formula	symmetry	case	theory	remark	calculated E$_g$ [eV]
C4H9N7	P21/m	-	HSE06+D3(BJ)	-	6.6
copper tin telluride Cu$_2$SnTe$_3$	Imm2	under 1 GPa	HSE06	doubtful	0.3